Computed values

compound  space group  system  theory  γ (relative to bulk and molecular H2) [J/m²]
orthorhombic ordered Si0.5Sn0.5  Pnnm, orthorhombic  (010) surface, 12.7 Å film, hydrogen-capped  MACE-MPA-0 (machine-learned potential)  0.156
orthorhombic ordered Sn0.25Ge0.75  Cmcm, orthorhombic  (001) surface, 4.2 Å film, hydrogen-capped  optB88-vdW  0.364